Calculated properties

At the r²SCAN on HSE06 geometries level, the carbon–carbon complex (C_Si–C_i) in diamond cubic silicon (charge -1, spin 1/2, about C2v symmetry, nucleus: Si with 1 C at 1.85 Å and 3 Si at 2.34 to 2.43 Å, 2.77 Å from the atom with the most spin, mean of 2 alike) (remark: the isotropic part lacks core polarization) shows a ²⁹Si Fermi contact term of -126 MHz and an A_dip(²⁹Si) (A∥ = A_iso + 2A_dip) of -5.11 MHz.